crystal & space group & case & theory & remark & result \\
\hline
CrRu$_{3}$Al$_{2}$ & Cmmm & - & MACE-MPA-0 (machine-learned potential) & - & bulk elastic modulus 234 GPa \\
Ba$_{2}$CoAgN & P4/mmm & Fe incorporated on the Co sublattice, 1 in 6 & PET-OMat-S (machine-learned potential) & doubtful: the cells may differ in a second way, such as a distortion that only some of them made, so their differences needn't come from the stated change & substitutional energy 0.36 eV \\
ScIBr & P2$_{1}$/m & two-dimensional structure, 1 layer & mBEEF & doubtful: it includes the strain energy of another functional's geometry & ΔE$_{f}$ -1.49 eV per atom \\
MgW$_{2}$O$_{6}$ & Pmn2$_{1}$ & Ca incorporated on the Mg sublattice, 1 in 4 & hybrid DFT (HSE06) & - & DOS near E$_{F}$ (about ±0.4 eV) 0.229 states/eV per atom \\
(010)-oriented ordered GaP$_{0.6}$As$_{0.4}$ surface & Imm2 & 9.8 Å film & DFT (LDA) & doubtful: it includes the strain energy of another functional's geometry & surface energy γ 0.86 J m⁻² \\
ordered ScP$_{0.5}$Sb$_{0.5}$ & C2/m & - & WC & - & theoretical bandgap 0.00 eV \\
tantalum monocarbide & P$\bar{6}$2m & - & vdW-DF-C09 & - & DOS near E$_{F}$ (about ±0.4 eV) 0.580 states/eV per atom \\
Ni$_{2}$AuCu$_{8}$ & - & (001)-oriented film, about 11 Å thick (on the ordered crystal's own axes), with Li for the outermost Cu & hybrid DFT (HSE06) & - & DOS near E$_{F}$ (about ±0.2 eV) 0.281 states/eV per atom \\
zinc-blende indium(III) arsenide & F$\bar{4}$3m & Pt incorporated on the In sublattice, 1 in 16 & DFT (r2SCAN) & - & a-axis lattice constant 6.081 Å; doped-site bond distance d$_{avg}$, averaged over the 4 nearest neighbours 2.441 Å; volumetric strain based on volume per atom -1.314 % \\
ordered La$_{2}$Si$_{0.5}$Ge$_{0.5}$Br$_{2}$ & P2/m & - & rev-vdW-DF2 & - & volume per atom 33.1 Å^3/atom \\
Hf2TiS2Se4 & C2/m & sheet, 2 layers & HSE06+D3 & - & ionisation energy 6.04 eV \\
Li3SbNi2O6 & C2/m & (010) surface, 4.5 Å film & DFT (r2SCAN) & - & magnetization M 0.33 μB per atom \\
scandium niobate & Pnc2 & - & DFT (r2SCAN) & - & threshold energy for strong absorption (10 per micrometer) 4.174 eV; R at 589 nm 16.47 %; n(589 nm) 2.366; optical extinction coefficient at a wavelength of 589 nm 0.000; n(193 nm) 2.232; optical extinction coefficient at a wavelength of 193 nm 1.572 \\
(100)-oriented Cs$_{2}$SnCl$_{3}$Br surface & I4mm & 13.7 Å film & DFT (PBEsol) & - & electron affinity 2.58 eV \\
ordered Ga$_{0.5}$Al$_{0.5}$P$_{0.25}$As$_{0.75}$ & Cm & neutral missing Al atom (next to 2 As and 2 P), 32-atom cell & MS0 & - & theoretical gap between the highest occupied and lowest unoccupied levels 0.000 eV \\
Sr3CuPtO6 & C2/c & - & vdW-DF2 & not the ground state & largest local spin magnetic moment μ$_{spin}$ 0.541 μB \\
ordered Hf$_{0.25}$Zr$_{0.25}$Ti$_{0.5}$Si$_{2}$ & Pmm2 & neutral missing Ti atom (site 1 of 2), 48-atom cell & DFT (r2SCAN) & - & mean radial shift ⟨Δr⟩ of the defect's first neighbours (negative if inward) -0.091 Å; max. displacement of host atoms 0.128 Å \\
ordered YAgSe$_{0.5}$S$_{0.5}$Te & Cm & - & TASK & - & theoretical bandgap 2.47 eV \\
Cs$_{2}$NbSeCl$_{5}$ & I4mm & - & hybrid DFT (HSE06) & - & theoretical widest gap in the density of states around E$_{F}$ 2.659 eV; theoretical gap between the highest occupied and lowest unoccupied levels 2.659 eV \\
Ag$_{5}$InSn & C2/c & Al incorporated on the In sublattice, 1 in 4 & MACE-MPA-0 (machine-learned potential) & - & substitutional energy -0.03 eV \\
CdAl$_{4}$As$_{4}$Se & R3m & Ge incorporated on the As sublattice (site 1 of 4), 1 in 16 & DFT (LDA) & doubtful: it includes the strain energy of another functional's geometry & substitutional energy 1.80 eV \\
ordered Mg$_{0.5}$Hg$_{0.25}$Zn$_{0.25}$Se$_{0.75}$S$_{0.25}$ & Cm & - & DFT (PBEsol) & - & bulk elastic modulus 55 GPa \\
PtPd$_{3}$P & C2/m & Ag incorporated on the Pt sublattice, 1 in 6 & hybrid DFT (HSE06) & - & DOS near E$_{F}$ (about ±0.4 eV) 0.292 states/eV per atom \\
RuPt$_{4}$Pd & P4/mmm & - & DFT (r2SCAN) & - & a-axis lattice constant 2.748 Å; unit-cell parameter c 11.84 Å; density 18.36 g/cc; average nearest-neighbour interatomic distance 2.722 Å; min. internuclear distance 2.696 Å \\
(11$\bar{2}$0)-oriented SrPdAs surface & P6$_{3}$/mmc & 6.4 Å film & DFT (r2SCAN) & doubtful: it includes the strain energy of another functional's geometry & surface energy γ 1.07 J m⁻² \\
Fe$_{4}$CoPt$_{3}$ & C2/m & Cu incorporated on the Pt sublattice (next to 4 Co and 8 Fe), 1 in 12 & r2SCAN+rVV10 & doubtful: the cells may differ in a second way, such as a distortion that only some of them made, so their differences needn't come from the stated change & substitutional energy 0.75 eV \\
ordered Sr$_{0.5}$Ca$_{0.5}$Ga$_{2}$O$_{4}$ & Imm2 & neutral interstitial Sr, 28-atom cell, from the pure elements & r2SCAN+rVV10 & doubtful: it includes the strain energy of another functional's geometry & defect formation energy -0.90 eV \\
yttrium disulfide & C2/m & - & PET-OMat-S (machine-learned potential) & - & Voigt–Reuss–Hill shear modulus 28.83 GPa; E$_{Hill}$ 75.91 GPa; Hill-averaged Poisson ratio 0.317; isotropic aggregate V$_{P}$ 5.409 km/s; speed of sound (shear waves, polycrystal) 2.802 km/s; Debye temperature (elastic) 328.0 K \\
K$_{4}$W$_{2}$OCl$_{10}$ & I4/mmm & neutral missing K atom (10-fold site), 34-atom cell, from the pure elements & DFT (r2SCAN) & - & defect formation energy 2.76 eV \\
Pt$_{4}$In & - & (100)-oriented film, about 9 Å thick ({310} on the underlying cubic axes), with Pd for the outermost Pt & optB86b-vdW & - & vacuum work function 4.91 eV \\
(110)-oriented MgRhPdZn surface & F$\bar{4}$3m & 8.6 Å film & r2SCAN+SOC & - & vacuum work function 4.36 eV \\
Ca3CrN3 & Cmcm & (001) surface, 5.0 Å film & hybrid DFT (HSE06) & doubtful: it includes the strain energy of another functional's geometry & surface energy γ 0.86 J m⁻² \\